First-principles data

[PBEsol] orthorhombic calcium metagermanate perovskite, -0.75% biaxial strain parallel to (100): lowest zone-centre optic mode frequency (negative when imaginary) = 143.4 cm^-1, average high-frequency dielectric constant = 4.517, polarization-averaged long-wavelength refractive index = 2.125
[vdW-DF3-opt1] Ti3Cu4Ge2 (space group P-62m): E_f = -0.39 eV per atom
[r2SCAN] NaAgIn2S4 (space group I-4): lowest zone-centre optic mode frequency (negative when imaginary) = 47.33 cm^-1
[r2SCAN] L12 NbRu3 (space group Pm-3m), +1% strain applied along the [001] axis (remark: without LO-TO splitting): highest Γ-point phonon frequency = 201 cm^-1
[PBEsol] MgZr3 (space group P-6m2): elastic modulus C13 = 50.15 GPa, elastic modulus C33 = 151.6 GPa, elastic modulus C44 = 18.37 GPa, direction-averaged ωp = 3.721 eV, ωp (basal plane) = 4.000 eV, unscreened plasma frequency along c = 3.090 eV
[r2SCAN] NiAgCu3 (space group Imm2), +3% equibiaxial strain in (001), other strain components zero: D(E) averaged from about 0.2 eV below to about 0.2 eV above EF = 0.435 states/eV per atom
[PBEsol+D3(BJ)] As2OS2 (space group P1) (remark: doubtful: it relaxed to a cell whose proportions differ from the given one's by over 8%): V/N = 17.2 Å3/atom
[r2SCAN] chalcopyrite magnesium germanium phosphide: V/N = 22.0 Å3/atom